DFT results

Q: What does PET-OMAD-S+D3(BJ) (machine-learned potential) give for Cs5RbBr6 (space group P2/m) (-0.8% uniaxial strain along [100])?
A: The energy relative to the unstrained structure is 0.205 meV/atom and the stress along the uniaxial loading direction (positive for tension) is -0.241 GPa.